Calculated properties

Q: What does HSE06 give for orthorhombic MgTi2O4 (space group Cmcm, no. 63)?
A: The computed band gap is 0.00 eV.

Q: What does PBEsol give for rhombohedral MgCu2Se2 (space group R-3m, no. 166)?
A: The computed band gap is 0.20 eV.

Q: What does HSE06 give for rhombohedral Ga3Al2P4N (space group R3m, no. 160)?
A: The computed band gap is 0.33 eV.

Task: estimate the HSE06 result for rhombohedral indium gallium zinc oxide (InGaZnO4) (space group R3m, no. 160) (uniaxial strain ε = +2% along [0001]).
Answer: computed band gap 2.92 eV
In the lab, unstrained InGaZnO4 (R-3m) shows a band gap of 3.5 eV (single crystal).

Q: What does B3LYP give for Al2NP (space group Pmc21)?
A: The computed band gap is 2.01 eV.

Task: estimate the HISS result for rhombohedral Sc2GeSe (space group R-3m, no. 166) ([0001]–[1-100] shear strain: +1.12%).
Answer: computed band gap 0.00 eV

Task: estimate the HISS result for GaBr2I (space group P63/mmc) (-1.5% biaxial strain in the (11-20) plane).
Answer: computed band gap 2.14 eV

Task: estimate the HSE06 result for orthorhombic Hg3MgSeTe3 (space group Pmm2, no. 25).
Answer: computed band gap 0.54 eV